When Pd3Cu2Zn [P4/mmm] is calculated with DFT (r2SCAN), the atomic volume is 13.4 A^3/atom.
When Ca2LaInN [P4/mmm, tetragonal] is calculated with r2SCAN+rVV10, the EFG Vzz (N) is -2.81 ×10²¹ V/m², the asymmetry parameter of the electric field gradient at N is 0.00, the size of the N NMR quadrupolar coupling CQ is 1.39 MHz and the highest-frequency N NQR line is 1.04 MHz.
When BaPt2SnSb [P4/nmm, tetragonal] is calculated with DFT (r2SCAN), the Ba 5d partial density of states at the Fermi level per eV per Ba atom is 0.49, the Pt 5d partial density of states at the Fermi level per eV per Pt atom is 0.32, the Sn 5s partial density of states at the Fermi level per eV per Sn atom is 0.048, the Sn 5p partial density of states at the Fermi level per eV per Sn atom is 0.36, the Sb 5s partial density of states at the Fermi level per eV per Sb atom is 0.037 and the Sb 5p partial density of states at the Fermi level per eV per Sb atom is 0.55.
When Zr2PtBe2 [P4/mbm, tetragonal] is calculated with DFT (r2SCAN), the Zr 4d partial density of states at the Fermi level per eV per Zr atom is 0.91 and the Pt 5d partial density of states at the Fermi level per eV per Pt atom is 0.23.
When Ba2Mg2GeSi [P4mm, tetragonal] is calculated with DFT (r2SCAN), the nearest-neighbour Mg–Si distance is 2.82 Å, the nearest-neighbour Mg–Ge distance is 2.84 Å, the nearest-neighbour Ba–Ge distance is 3.46 Å and the nearest-neighbour Ba–Si distance is 3.47 Å.
We ran r2SCAN+U on CaMnF4 [P4/nbm, tetragonal] and found that its mean Bader effective charge QB of Ca is 1.70 e, its mean Bader effective charge QB of Mn is 1.65 e and its mean Bader effective charge QB of F is -0.84 e.
We ran DFT (r2SCAN) on CsYAs2S7 [C2, monoclinic] and found that its r2SCAN band gap before spin-orbit correction is 1.91 eV.
We ran r2SCAN+rVV10 shifted to the HSE06 gap on C6H8N12Zn [P-1] and found that its refractive index n at 38° from [100] (λ = 589 nm) is 1.65, its n (λ = 589 nm, E at 42° to c) is 1.69 and its RI at 589 nm (vibration direction 31° from b) is 2.01.